Computed values

Within DFT-r2SCAN, HfPtZnCu (I$\bar{4}$m2) is found to have a ρλ perpendicular to the c-axis of 10.61 10⁻¹⁶ Ω m² and a ρλ figure of merit for c-axis transport of 35.12 10⁻¹⁶ Ω m².
Within DFT-r2SCAN, LaCuSb (P$\bar{6}$m2) (on the lattice of LaPtSb) is found to have a ρλ perpendicular to the c-axis of 18.23 10⁻¹⁶ Ω m² and a ρλ figure of merit for c-axis transport of 17.01 10⁻¹⁶ Ω m².
Within DFT-PBEsol, Ir$_2$Si$_3$ (P$\bar{3}$m1) is found to have a ρλ perpendicular to the c-axis of 15.08 10⁻¹⁶ Ω m², a ρλ figure of merit for c-axis transport of 31.15 10⁻¹⁶ Ω m², a polycrystalline Poisson's ratio ν (Hill average) of 0.365, a speed of sound (longitudinal, polycrystalline) of 5.366 km s⁻¹, a transverse sound velocity v$_t$ of the polycrystalline aggregate of 2.473 km s⁻¹ and an elastic Debye temperature θ$_D$ of 340.6 K.
Within DFT-PBEsol, BaAuIn$_2$Ge (I4mm) is found to have a ρλ perpendicular to the c-axis of 16.78 10⁻¹⁶ Ω m², a ρλ figure of merit for c-axis transport of 40.63 10⁻¹⁶ Ω m², a polycrystalline Poisson's ratio ν (Hill average) of 0.312, a speed of sound (longitudinal, polycrystalline) of 3.304 km s⁻¹, a transverse sound velocity v$_t$ of the polycrystalline aggregate of 1.727 km s⁻¹ and an elastic Debye temperature θ$_D$ of 196.3 K.
Ti3Ge (I4/mmm) was studied in DFT-r2SCAN, where its ρλ perpendicular to the c-axis equals 11.68 10⁻¹⁶ Ω m² and its ρλ figure of merit for c-axis transport equals 13.82 10⁻¹⁶ Ω m².
Within optB88-vdW, LiCuH (P4/mmm) (on the lattice of LiPdH) is found to have a ρλ perpendicular to the c-axis of 8.849 10⁻¹⁶ Ω m² and a ρλ figure of merit for c-axis transport of 11.43 10⁻¹⁶ Ω m².
Within DFT-r2SCAN, LaScZn$_2$ (P4/mmm) is found to have a ρλ perpendicular to the c-axis of 10.03 10⁻¹⁶ Ω m² and a ρλ figure of merit for c-axis transport of 22.85 10⁻¹⁶ Ω m².
CsN$_2$ (I4/mmm) was studied in WC, where its ρλ perpendicular to the c-axis equals 22.90 10⁻¹⁶ Ω m² and its ρλ figure of merit for c-axis transport equals 11.55 10⁻¹⁶ Ω m².
Within DFT-PBEsol, La$_2$PtCuP$_2$ (P$\bar{6}$m2) is found to have a ρλ perpendicular to the c-axis of 15.02 10⁻¹⁶ Ω m², a ρλ figure of merit for c-axis transport of 27.57 10⁻¹⁶ Ω m², a polycrystalline Poisson's ratio ν (Hill average) of 0.308, a speed of sound (longitudinal, polycrystalline) of 4.685 km s⁻¹, a transverse sound velocity v$_t$ of the polycrystalline aggregate of 2.466 km s⁻¹ and an elastic Debye temperature θ$_D$ of 301.5 K.
Ir2RhCu (P4mm) was studied in DFT-r2SCAN, where its ρλ perpendicular to the c-axis equals 6.458 10⁻¹⁶ Ω m² and its ρλ figure of merit for c-axis transport equals 8.849 10⁻¹⁶ Ω m².
Within SG4, Sc2HfGa (P4/mmm) is found to have a ρλ perpendicular to the c-axis of 10.91 10⁻¹⁶ Ω m² and a ρλ figure of merit for c-axis transport of 19.63 10⁻¹⁶ Ω m².
Lu$_2$WMo (P4mm) (on the lattice of Sc2WMo) was studied in DFT-PBEsol, where its ρλ perpendicular to the c-axis equals 10.63 10⁻¹⁶ Ω m² and its ρλ figure of merit for c-axis transport equals 15.23 10⁻¹⁶ Ω m².
Within DFT-PBEsol, α-Ti (P63/mmc) is found to have a ρλ perpendicular to the c-axis of 12.53 10⁻¹⁶ Ω m² and a ρλ figure of merit for c-axis transport of 9.781 10⁻¹⁶ Ω m².
Within DFT-PBEsol, MoIrZn (P4mm) is found to have a ρλ perpendicular to the c-axis of 9.273 10⁻¹⁶ Ω m², a ρλ figure of merit for c-axis transport of 27.77 10⁻¹⁶ Ω m², a polycrystalline Poisson's ratio ν (Hill average) of 0.261, a speed of sound (longitudinal, polycrystalline) of 5.253 km s⁻¹, a transverse sound velocity v$_t$ of the polycrystalline aggregate of 2.985 km s⁻¹ and an elastic Debye temperature θ$_D$ of 408.0 K.
SrPtGe$_2$Si (I4mm) was studied in DFT-PBEsol, where its ρλ perpendicular to the c-axis equals 14.94 10⁻¹⁶ Ω m², its ρλ figure of merit for c-axis transport equals 18.64 10⁻¹⁶ Ω m², its polycrystalline Poisson's ratio ν (Hill average) equals 0.302, its speed of sound (longitudinal, polycrystalline) equals 4.448 km s⁻¹, its transverse sound velocity v$_t$ of the polycrystalline aggregate equals 2.369 km s⁻¹ and its elastic Debye temperature θ$_D$ equals 292.9 K.
NbPt3 (P4/mmm) (on the lattice of MoPt3) was studied in DFT-r2SCAN, where its ρλ perpendicular to the c-axis equals 5.086 10⁻¹⁶ Ω m² and its ρλ figure of merit for c-axis transport equals 11.33 10⁻¹⁶ Ω m².
ZrIr2Pd (P4/mmm) was studied in DFT-r2SCAN, where its ρλ perpendicular to the c-axis equals 8.632 10⁻¹⁶ Ω m² and its ρλ figure of merit for c-axis transport equals 11.34 10⁻¹⁶ Ω m².
MoAs (P4/nmm) was studied in DFT (LDA), where its ρλ perpendicular to the c-axis equals 8.656 10⁻¹⁶ Ω m² and its ρλ figure of merit for c-axis transport equals 11.29 10⁻¹⁶ Ω m².
Within mBEEF, PtRh (P$\bar{6}$m2) is found to have a ρλ perpendicular to the c-axis of 4.043 10⁻¹⁶ Ω m² and a ρλ figure of merit for c-axis transport of 3.721 10⁻¹⁶ Ω m².
ScPtAu (I4mm) was studied in DFT-r2SCAN, where its ρλ perpendicular to the c-axis equals 15.94 10⁻¹⁶ Ω m² and its ρλ figure of merit for c-axis transport equals 10.54 10⁻¹⁶ Ω m².
Within DFT-PBEsol, Ag$_2$Cu (I4/mmm) is found to have a ρλ perpendicular to the c-axis of 8.234 10⁻¹⁶ Ω m² and a ρλ figure of merit for c-axis transport of 8.360 10⁻¹⁶ Ω m².
Within DFT (LDA), Ag (+3% biaxial strain in the (111) plane) is found to have a ρλ perpendicular to the c-axis of 8.902 10⁻¹⁶ Ω m² and a ρλ figure of merit for c-axis transport of 8.439 10⁻¹⁶ Ω m².
HfMgAl$_2$ (P4/mmm) (on the lattice of HfZnAl2) was studied in DFT-PBEsol, where its ρλ perpendicular to the c-axis equals 14.70 10⁻¹⁶ Ω m² and its ρλ figure of merit for c-axis transport equals 14.85 10⁻¹⁶ Ω m².
Au$_2$AgGa (P4/mmm) was studied in r²SCAN+rVV10, where its ρλ perpendicular to the c-axis equals 8.134 10⁻¹⁶ Ω m² and its ρλ figure of merit for c-axis transport equals 9.650 10⁻¹⁶ Ω m².
TiZn (P4/mmm) was studied in DFT-r2SCAN, where its ρλ perpendicular to the c-axis equals 7.853 10⁻¹⁶ Ω m² and its ρλ figure of merit for c-axis transport equals 13.10 10⁻¹⁶ Ω m².
TaZn5 (P-62m) was studied in DFT-PBEsol, where its ρλ perpendicular to the c-axis equals 10.74 10⁻¹⁶ Ω m², its ρλ figure of merit for c-axis transport equals 22.31 10⁻¹⁶ Ω m², its polycrystalline Poisson's ratio ν (Hill average) equals 0.294, its speed of sound (longitudinal, polycrystalline) equals 4.519 km s⁻¹, its transverse sound velocity v$_t$ of the polycrystalline aggregate equals 2.440 km s⁻¹ and its elastic Debye temperature θ$_D$ equals 333.1 K.
Within DFT-PBEsol, RuPt (P4/nmm) is found to have a ρλ perpendicular to the c-axis of 4.550 10⁻¹⁶ Ω m² and a ρλ figure of merit for c-axis transport of 9.690 10⁻¹⁶ Ω m².
Within DFT-PBEsol, CaHfTiPt$_2$ (I$\bar{4}$m2) is found to have a ρλ perpendicular to the c-axis of 23.88 10⁻¹⁶ Ω m², a ρλ figure of merit for c-axis transport of 17.17 10⁻¹⁶ Ω m², a polycrystalline Poisson's ratio ν (Hill average) of 0.354, a speed of sound (longitudinal, polycrystalline) of 4.096 km s⁻¹, a transverse sound velocity v$_t$ of the polycrystalline aggregate of 1.948 km s⁻¹ and an elastic Debye temperature θ$_D$ of 236.4 K.
Hf2BSe (R3m) (on the lattice of Hf2CSe) was studied in DFT-PBEsol, where its ρλ perpendicular to the c-axis equals 12.70 10⁻¹⁶ Ω m² and its ρλ figure of merit for c-axis transport equals 24.69 10⁻¹⁶ Ω m².
V2Mo (I4/mmm) was studied in DFT-PBEsol, where its ρλ perpendicular to the c-axis equals 4.770 10⁻¹⁶ Ω m² and its ρλ figure of merit for c-axis transport equals 5.485 10⁻¹⁶ Ω m².
Within DFT-PBEsol, LaAu4 (I4/mmm) is found to have a ρλ perpendicular to the c-axis of 13.28 10⁻¹⁶ Ω m², a ρλ figure of merit for c-axis transport of 17.56 10⁻¹⁶ Ω m², a polycrystalline Poisson's ratio ν (Hill average) of 0.417, a speed of sound (longitudinal, polycrystalline) of 3.118 km s⁻¹, a transverse sound velocity v$_t$ of the polycrystalline aggregate of 1.177 km s⁻¹ and an elastic Debye temperature θ$_D$ of 144.2 K.
Zr$_2$MoMg (P4/mmm) was studied in DFT-PBEsol, where its ρλ perpendicular to the c-axis equals 10.35 10⁻¹⁶ Ω m² and its ρλ figure of merit for c-axis transport equals 14.97 10⁻¹⁶ Ω m².